r2SCAN+rVV10 predicts that the reaction Hf-O-H* + SiH(NMe2)3 → Hf-O-SiH(NMe2)2* + HNMe2 (next cycle's ligand exchange; following O-H* + HfCl4 → O-HfCl3* + HCl and then O-HfCl3* + H2O → O-HfCl2(OH)* + HCl and then O-HfCl2(OH)* + H2O → O-HfCl(OH)2* + HCl and then O-HfCl(OH)2* + H2O → O-Hf(OH)3* + HCl; the grafted Hf is bonded to one O and one OH of the surface) on α-cristobalite SiO2(101) with 4.9 single silanols per nm² (1.63 nm² cell) (remark: not checked against measurements) has an E_ads of the unreacted molecule (negative = bound) of -1.13 eV, a reaction energy from separated reactants to separated products of -1.20 eV, a reaction energy for the lowest-energy site found, between separated reactants and separated products of -1.42 eV, a reaction energy excluding product desorption (separated reactants to adsorbed products) of -1.76 eV and a desorption energy E_des (gaseous product) of 0.56 eV.

ωB97M-V//r2SCAN+rVV10 gives the reaction Si-H* + SiH3(NiPr2) → Si-SiH3* + HNiPr2 (ligand exchange on a hydrogen-ended surface) on Si(100)-(2×1), with one H on each dimer atom (1.18 nm² cell) (remark: not checked against measurements) an E_ads of the unreacted molecule (negative = bound) of -0.55 eV, a reaction energy from separated reactants to separated products of 0.05 eV, a reaction energy excluding product desorption (separated reactants to adsorbed products) of -0.32 eV and a desorption energy E_des (gaseous product) of 0.37 eV.

rev-vdW-DF2//r2SCAN+rVV10 gives the reaction CH3(g) + H* → CH4(g) (abstraction by a radical) at a surface N adatom on H-covered GaN(0001)-2×2 with N adatoms (1.05 nm² cell) (remark: not checked against measurements; an electron probably moves on adsorption; the surface has already gained unpaired spins) an E_ads of the unreacted molecule (negative = bound) of -0.90 eV.

rev-vdW-DF2//r2SCAN+rVV10 predicts that the etch step (*Ge)GeF3 + HF(g) → *GeH + GeF4(g) (HF breaking the last Ge-Ge back bond; once the site has reacted with 2 F2) on fluorine-passivated Ge(100)-2×1 surface with one fluorine atom on each dimer atom (1.28 nm² surface cell) (remark: not checked against measurements) has an adsorption energy ΔE_ads of the unreacted species (more negative = more strongly bound) of -0.55 eV.

r2SCAN+rVV10 predicts that the reaction Si2H6(g) → SiH3* + SiH3* (dissociative adsorption) at the two atoms of one dimer (bare Si and bare Si) on otherwise H-covered Si0.5Ge0.5(001)-2×1, strained to the lattice of Si (−2.0%) (2.36 nm² cell) (remark: not checked against measurements; one random arrangement of the alloy) has an E_ads of the unreacted molecule (negative = bound) of -0.45 eV and an energy of reaction, from isolated reactants to product of -2.64 eV.

RPBE//r2SCAN+rVV10 gives the reaction CH3Cl(g) → CH3* + Cl* (dissociative adsorption) at two neighbouring top atoms (bare C and bare C) on otherwise H-covered 4H-SiC(000-1) (0.98 nm² cell) (remark: not checked against measurements) an E_ads of the unreacted molecule (negative = bound) of 0.06 eV and an energy of reaction, from isolated reactants to product of -2.67 eV.

RPBE//r2SCAN+rVV10 gives the ligand transfer O* + MoF6 → O-MoF5* + F*, which hands F to a top Hf atom (originally bonded to 6 O) on bare m-HfO2(-111) surface (1.31 nm² surface cell) (remark: not checked against measurements) an adsorption energy E_ads prior to reaction, with negative values for exothermic adsorption of -0.94 eV, a reaction energy referenced to the separated reactants of -1.29 eV and a reaction energy relative to the separated reactants, at the most favorable site found of -2.15 eV.

HSE06-D3(BJ)//r2SCAN+rVV10 gives the etch step CF3I(g) → CF2 (on 1 N) + F (on 1 Si) + I (on 1 Si) (CF3I breaking its C-I bond) on β-Si3N4(0001) surface without terminating groups (1.50 nm² surface cell) (remark: not checked against measurements; the surface is metastable, as it has a lower form) an adsorption energy ΔE_ads of the unreacted species (more negative = more strongly bound) of -1.32 eV and a ΔE_rxn from isolated reactants to product of -5.16 eV.

rev-vdW-DF2//r2SCAN+rVV10 gives the ligand transfer O* + NbCl5 → O-NbCl4* + Cl*, which hands Cl to a top Al atom (originally bonded to 3 O) on α-Al2O3 (0001), clean surface (1.37 nm² surface cell) (remark: not checked against measurements) an adsorption energy E_ads prior to reaction, with negative values for exothermic adsorption of -2.72 eV, a reaction energy referenced to the separated reactants of -3.23 eV and a reaction energy relative to the separated reactants, at the most favorable site found of -3.66 eV.